- a-In–Ga–Zn–O with cation ratio In:Ga:Zn = 1:2:1, O atom (bonded to 1 Ga and 3 Zn; 3.49 Å from the defect) at an O vacancy (charge +2; the missing O was bonded to 2 Ga and 2 Zn; nearest metals Ga at 2.1 Å, Zn at 2.2 Å, Zn at 2.5 Å, Ga at 2.6 Å and Ga at 3.4 Å): r2SCAN (remark: not checked against measurements; a learned potential made the glass; without the cell's charged background, about 0.2 eV higher per unit of positive charge; with the core hole its sign may differ) O 1s binding energy shift in the initial-state approximation, relative to the O mean in the pristine film 0.45 eV, initial-state ΔBE(O 1s) vs. the same atom without the defect 0.05 eV
- (111) surface of silicon with every outermost atom terminated by a single hydrogen atom, etch step (*Si)GeF3 → *SiF + GeF2(g) (GeF2 leaving), 1.15 nm² surface cell: HSE06-D3(BJ)//r2SCAN+rVV10 with a ωB97M-V cluster correction (remark: r2SCAN+rVV10 missed its lab check on barriers) reaction barrier height 1.17 eV
- aqueous cleavage of the Si-O bond of Si(OH)3-OB(OH)3⁻ (a cluster model of borosilicate glass) by HF with HCl, associative route in 1 M pre-associated etchant with 3 extra explicit solvent waters: PBE0-D3(BJ)/SMD//B3LYP-D4 (remark: this method missed its lab check; the change with temperature is unreliable) decadic logarithm of the Eyring–Polanyi rate per bond in s⁻¹ at 80 °C with the pre-formed etchant complex at 1 mol dm⁻³ 5.2
- RuAl (Pm-3m), Cd migration by the vacancy mechanism, on Al's site, paired with a vacancy of Al: r2SCAN (remark: this method missed its lab check; a structure wasn't relaxed in its final electronic state; an upper bound; the vacancy wasn't relaxed in its final electronic state) diffusion activation energy at constant vacancy concentration 3.13 eV
- Zn_Ni at the (011) twin boundary of MnP-type NiSi, solute concentration at the boundary of 1 atom/0.66 nm²: r2SCAN (remark: not checked against measurements) Rice-Wang change in cleavage work per impurity atom (negative when embrittling), impurity left in place on cleavage -0.49 eV, areal change in separation energy caused by the solute, with no solute rearrangement to other sites on the fracture surface -0.12 J/m², ΔE_seg,surf vs substitutional site in bulk NiSi, as-cleaved solute position, negative if bound -1.08 eV
- the reaction MoCp2* → Mo(Cp)* + (Cp)* on Si-terminated Mo5Si3(110): rev-vdW-DF2 (remark: the barrier may be far too high, as the path may not begin at the reactant's lowest pose; the saddle is mainly another motion than the bond's breaking) stretched Mo-C bond length in the TS geometry (bond breaking) 2.35 Å, ν‡ (magnitude of the imaginary frequency, fixed slab) 575 cm-1, net QTAIM charge on the adsorbate in the transition state 0.01 e, ZPE difference between transition state and initial state -0.07 eV
- α-AlF3(01-12) with one added AlF3 unit, ligand transfer F* + TiCl4 → Cl* + TiFCl3, which hands Cl to the added Al atom (originally bonded to 5 F; already with 2 Cl in place of as many F), 1.92 nm² cell: rev-vdW-DF2//r2SCAN+rVV10 (remark: r2SCAN+rVV10 missed its lab check on barriers; a higher saddle may lie on the way; a lower path may exist; other bonds change too; the barrier may be largely the molecule's release from another site) E(TS) − E(adsorbed state) 0.71 eV, transition-state energy relative to the separated reactants -0.58 eV, backward barrier from the adsorbed product state 0.38 eV
- 4H-SiC(000-1), with one H on each top C atom, after replacing 3.1 H per nm² by Cl, reaction H(surface) + HCl(g) → Cl(surface) + H2(g), 0.98 nm² cell: HSE06//r2SCAN+rVV10 (remark: r2SCAN+rVV10 missed its lab check on metals; on the hexagonally stacked one of this polytype's two terraces) mean energy of reaction for building up this coverage from zero 0.98 eV, interval-averaged reaction energy (coverage from 1.0/nm² to the current coverage) 1.00 eV
- α-tin monoxide (#129), fluorine-hydrogen pair (F_O–H_i), net charge +2 e: r2SCAN (remark: such values missed their lab check, which had only other elements) Sn 3d initial-state CLS (binding-energy scale, perfect-crystal reference) of one atom at a distance of 2.1 Å from the defect centre 0.67 eV, Sn 3d initial-state CLS (binding-energy scale, perfect-crystal reference) of one atom at a distance of 2.2 Å from the defect centre 0.61 eV, Sn 3d initial-state CLS (binding-energy scale, perfect-crystal reference) of one atom at a distance of 2.6 Å from the defect centre 0.54 eV, Sn 3d binding energy shift from the defect-free crystal in the initial-state approximation, for one atom 3.5 Å from the defect centre (lower value of 2 site types at this distance) 0.28 eV, Sn 3d BE shift vs. defect-free bulk in the initial-state approximation (single atom 3.5 Å from the defect centre, higher-valued of 2 environments at this distance) 0.51 eV, Sn 3d initial-state CLS (binding-energy scale, perfect-crystal reference) of one atom at a distance of 3.6 Å from the defect centre 0.42 eV
- diffusive transport of fluorine along the Σ3[1-10](112) symmetric tilt GB in aluminum (fcc): PBEsol (remark: the same calculation in r2SCAN missed its lab check) energy of F in the substitutional position above its ground-state configuration there 0.04 eV, E(F_Al + V_Al pair) − E(most stable F state there) 0.39 eV, energy penalty for interstitial occupancy by F relative to its most stable state there 0.00 eV
- van der Waals heterobilayer of ZnBr2 (CdI2 structure) on HfSe2, antiparallel, in AbC BaC stacking, registry given bottom first, anions in caps, strained to a shared lattice constant a: HSE06 on r2SCAN+rVV10 geometries (remark: not checked against measurements) zone-center VBM energy with the top-side vacuum level set to zero -6.025 eV, fraction of the VBM state localized on layer 1 from the bottom 100 %, fraction of the VBM state localized on layer 2 from the bottom 0.00 %, conduction band minimum at M relative to the top vacuum level -4.783 eV, layer-projected weight of the conduction band minimum (CBM) on layer 1 from the bottom 100 %, layer-projected weight of the conduction band minimum (CBM) on layer 2 from the bottom 0.00 %
- Mg segregated to the Σ3 (112)[1-10] coherent twin STGB in body-centred cubic W, substitutional at W site, 1.36 solute atoms/nm²: r2SCAN shortest magnesium-tungsten distance 2.73 Å, net atomic charge of the Mg solute from Bader analysis 1.58 e, additional expansion perpendicular to the boundary plane vs. the clean boundary 0.00 Å
- tetragonal STO, substitutional ruthenium on the titanium site, charge +2, spin 1, about C1 symmetry, nucleus: O with 1 Ru at 1.87 Å, 1 Ti at 2.12 Å and 3 Sr at 2.71 to 2.81 Å, 1.87 Å from the atom with the most spin: PBEsol on HSE06 geometries (remark: some of the distortion may be the host's own) ¹⁷O hyperfine coupling (Axx + Ayy + Azz)/3 -1.02 MHz, A_dip(¹⁷O) (A∥ = A_iso + 2A_dip) -8.72 MHz, spin-up minus spin-down electron count in the atom's Voronoi cell 0.100 electrons
- V substituting for Ru in amorphous Ru37Ta37N26, arithmetic mean over sites: r2SCAN (remark: not checked against measurements; a learned potential made the glass; only 2 sites gave a value) E_f of the substitutional defect relative to bulk V and bulk Ru -0.15 eV
- monoclinic hafnia (#14), lanthanum-scandium pair (La_Hf–Sc_Hf), charge -1, spin 1/2, about C1 symmetry, nucleus: Hf with 7 O at 2.01 to 2.32 Å, 2.07 Å from the atom with the most spin: DD-PBE0 on HSE06 geometries (remark: this charge is never the stable one; the isotropic part lacks core polarization) ¹⁷⁷Hf Fermi contact hyperfine interaction -22.9 MHz, dipolar ¹⁷⁷Hf hyperfine coupling constant T (A∥ = a_iso + 2T) -0.80 MHz
- Hf (P63/mmc), in tension along [10-10], other stresses relaxed: r2SCAN lateral strain normal to both the tensile axis and [-12-10] at 1% elongation -0.3 %, lateral strain normal to both the tensile axis and [-12-10] at 2.5% elongation -0.6 %, lateral strain normal to both the tensile axis and [-12-10] at 5% elongation -1.4 %